Simulation summary

compound, space group, system, functional, remark, result
HfV2Ga4, I4/mmm, "(101) surface, 8.0 Å film", r²SCAN, -, mean distance to the nearest neighbour 2.541 Å; distance between the film's outermost nuclei 6.521 Å; shortest distance between two atoms 2.369 Å
Mn3Fe8Si5, "Pm-3m, cubic", -, PBEsol, -, bulk modulus 264 GPa
CaMg3Al8, P3m1, "Sn substituting for Al (site 4 of 4), 1 in 24", PBEsol, -, density of states within about 0.4 eV of the Fermi level 0.433 states/eV per atom
Ta2Co2AlSb, "I-42d, tetragonal", -, SevenNet-l3i5 (machine-learned potential), -, bulk modulus 151 GPa
ReSTe, I-4m2, "Hf substituting for Re, 1 in 8", r²SCAN, -, lattice constant c 10.31 Å; mean distance from the doped site to its 3 nearest neighbours 2.421 Å; change in volume per atom 2.607 %
ZrHgS2, "R-3m, rhombohedral", "Hg_Zr^{0}, 28-atom supercell", PBEsol, -, mean outward shift of the defect site's first shell of neighbours 0.192 Å; largest shift of a host atom 3.321 Å
TiZn3, "P63/mmc, hexagonal", "(0001)-oriented surface, 4.3 Å thick film", MS0, doubtful: it includes the strain energy of another functional's geometry, surface energy 1.40 J/m2
MgSnF6, "R-3, rhombohedral", "(11-20)-oriented surface, 13.3 Å thick film", HSE12, -, ionization energy 11.65 eV
K2W2O7, "P21/c, monoclinic", "(010)-oriented surface, 6.9 Å thick film", BEEF-vdW, -, electron affinity 3.12 eV
Sr2MnCu3As4, P-4m2, "Au substituting for Cu (5-fold site), 16.7% Au", PBEsol, not the ground state, density of states within about 0.4 eV of the Fermi level 0.363 states/eV per atom; spin polarisation near the Fermi level -22.58 %; net spin moment of the cell 8.629 μB; largest spin moment on one atom 3.679 μB
elpasolite K2NaCrF6, -, "(110)-oriented surface, 11.7 Å thick film", HSE06, -, computed band gap 5.18 eV
MgHfPt2Sb2, "I-42d, tetragonal", -, PET-MAD-S 1.6 (machine-learned potential), -, energy of formation -0.92 eV/atom
IrPdCuGa, "F-43m, cubic", "(110)-oriented surface, 8.4 Å thick film", PET-OMat-S (machine-learned potential), -, surface energy 1.54 J/m2
ordered Rb2S0.5Se0.5, "P4/mmm, tetragonal", "(101)-oriented surface, 18.0 Å thick film", r2SCAN+D3(BJ), -, surface energy 0.23 J/m2
FrGaP, Immm, -, r²SCAN, -, volume 34.5 Å³/atom
TaWS3Se, "P1, triclinic", "Nb_Ta (next to 6 S), substitution level 1/4", HSE06+D3(BJ), "doubtful: the cells may differ in a second way, such as a distortion that only some of them made, so their differences needn't come from the stated change", density of states within about 0.4 eV of the Fermi level 0.237 states/eV per atom
HfIr5Al4, "P4/mmm, tetragonal", "Ag_Ir (13-fold site), substitution level 1/20", r2SCAN+D3(BJ)-ATM, -, density of states within about 0.4 eV of the Fermi level 0.205 states/eV per atom
LaRhP, I41md, "Y substituting for La, 1 in 10", BEEF-vdW, -, density of states within about 0.4 eV of the Fermi level 0.573 states/eV per atom
Rb2CdF4, "I4/mmm, tetragonal", "(001)-oriented surface, 6.9 Å thick film", r2SCAN+rVV10, -, ionization energy 5.92 eV
ScCoTiSi2, "C2/m, monoclinic", "(010)-oriented surface, 5.8 Å thick film", HSE06, doubtful: it includes the strain energy of another functional's geometry, surface energy 2.39 J/m2
TaCuGe, Pnma, "(001) surface, 7.4 Å film", r²SCAN, -, surface energy 2.06 J/m2
CuInTe2, I-42d, "Ga substituting for In, 1 in 8", LDA, doubtful: it includes the strain energy of another functional's geometry, substitution energy -0.02 eV
ScPtAg, "P21/m, monoclinic", -, HSE06, -, density of states within about 0.4 eV of the Fermi level 0.412 states/eV per atom
LaCuRhGe2, "I-4m2, tetragonal", "(100)-oriented surface, 8.4 Å thick film", PBEsol, -, surface energy 1.31 J/m2